Simulation summary

We ran LC-ωPBE-D3(BJ)/SMD//B3LYP-D4 on the wet-etch step in which H2SO4 in water breaks the Mo-O bond of the MoO3 cluster model MoO2(OH)-OMoO2OH (reactants plus 3 explicit H2O, preformed etchant complex conc. 1 M, incoming group attaches to the metal first) (remark: this method missed its lab check; the change with temperature is unreliable; the metal has fewer neighbors than in many solids, so may react far more easily than its film; the metal may hold too few waters; ωB97M-V's barriers on metals are below measured ones; forms with a further bridge, which can be much lower, were left out) and found that its log10 of the per-bond transition state theory rate in s⁻¹ at 80 °C with 1 M preformed etchant complex is 6.2 and its log10 of the per-bond transition state theory rate in s⁻¹ at 160 °C with 1 M preformed etchant complex is 5.4. When the aqueous cleavage of the Ga-O bond of Ga(OH)2(H2O)-OIn(OH)2(H2O) (a cluster model of an oxide of In, Ga, Zn or Sn, such as IGZO or ITO) by H2O2 (keeping its O-O bond) (3 additional explicit waters, etchant concentration 1 mol/L, via initial coordination of the entering group to the metal) is calculated with ωB97M-V/C-PCM//B3LYP-D4 (remark: this method missed its lab check; the change with temperature is unreliable; the metal has fewer neighbors than in many solids, so may react far more easily than its film; the metal may hold too few waters; ωB97M-V's barriers on metals are below measured ones; forms with a further bridge, which can be much lower, were left out), the common logarithm of the transition-state theory (TST) rate per bond per second in 1 molar etchant at 80 °C is 5.7.